Simulation summary

Formula; Space group; System; Functional; Remark; Result
oxidation of the Si-Si linkage in Si(SiH3)2(OH)-SiH3 (a molecular model of silicon) in aqueous media with H2O2 as the oxidant; -; microsolvated by 4 additional H2O, c(etchant) = 1 mol/L, oxidation in multiple steps; ωB97M-V/C-PCM//B3LYP-D4; this method missed its lab check; "Gibbs free energy of association of the separated reactants into the reactant complex at 25 °C 19.9 kJ mol⁻¹; Gibbs free energy change for forming the intermediate adduct from the separated reactants at 25 °C 84.5 kJ mol⁻¹; TS2 free energy relative to the sum of the isolated reactants (Si-O forms as Si-Si and O-O break with H transfer, T = 25 °C) 96.7 kJ mol⁻¹; Gibbs energy ΔG of the post-reactive complex relative to the reactants at infinite separation (25 °C) -500.8 kJ mol⁻¹"
hexagonal titanium aluminum carbide Ti2AlC; P63/mmc; bound N–vacancy pair, with the vacancy on the Al site,, N with 2 Al and 2 Ti neighbors, incl. Al vacancy formation, μ_N from NH3 with H2 as product, μ_Al from pure Al; r2SCAN meta-GGA; not checked against measurements; "solution energy E_sol excluding zero-point energy 2.46 eV; dissolution energy including zero-point vibrational energy 2.02 eV"
clean CaO(100) surface; -; reaction Ca(OCH3)* + CH3OH(g) → Ca(OCH3)2* + H* (on O) at a top Ca atom (originally bonded to 5 O), cell area 1.37 nm²; RPBE//r2SCAN+rVV10; not checked against measurements; reaction energy of the ligand's uptake -0.55 eV
InAs(001)-β2(2×4), clean; -; neutral Zn atom on In's site, surface supercell of 2.96 nm²; RPBE//r2SCAN+rVV10; "r2SCAN+rVV10 missed its lab check; a carrier lies partly on the slab's underside; may include the trapping of the dopant's carrier"; "sixth-to-second-layer segregation energy for the fourfold site, negative if favorable 0.27 eV; ΔE_seg(6→2, 3-fold site), negative = favourable -0.08 eV; fourth-layer segregation energy, referenced to the sixth layer, negative if favourable -0.02 eV"
monoclinic ZrO2; -; Hf–La defect pair (Hf(Zr)–La(Zr)), charge 0, spin 1/2, about C1 symmetry, nucleus: Zr with 7 O at 2.03 to 2.33 Å, 3.9 Å from the atom with the most spin; r2SCAN on HSE06 geometries; "a lower, rearranged state exists; the isotropic part lacks core polarization; in a test radical the isotropic part was over 25% off the all-electron value"; ⁹¹Zr anisotropic hyperfine coupling constant b (A∥ = a + 2b) -3.59 MHz
amorphous In-Ga-O with In:Ga = 3:1; -; "O atom (bonded to 4 In; 3.39 Å from the defect) at an O vacancy (charge 0; the missing O was bonded to 4 In; nearest metals In at 1.5 Å, In at 2.2 Å, In at 2.2 Å, In at 2.5 Å and In at 3.7 Å)"; LAK on r2SCAN geometries; "such values missed their lab check; a learned potential made the glass"; oxygen-17 quadrupolar coupling C_Q -1.76 MHz
initially bare Si0.5Ge0.5(100), with buckled dimers (p(2×2)), after adsorbing 13.1 Br per nm²; -; removal of one surface atom as GeBr4(g), 1.23 nm² cell; RPBE//r2SCAN+rVV10; "not checked against measurements; a rebuilt layer, which a real surface needn't reach; an upper bound; one random arrangement of the alloy"; energy required for removal at the least strongly held site found, any ligands being taken from the surface 0.38 eV
interstitial N in the subsurface of Si-terminated NbSi2(10-12); -; 10 N* per cell, areal density 9.8 nm⁻², weakest-binding one moved to its minimum-energy site in the first 2.15 Å under the surface, other N* staying adsorbed; r2SCAN+rVV10 on rescaled rev-vdW-DF2 geometries; "the same calculation in rev-vdW-DF2 missed its lab check on pure metals; the layer reconstructs the surface, and other reconstructions may be lower"; energy relative to the N adatom -0.17 eV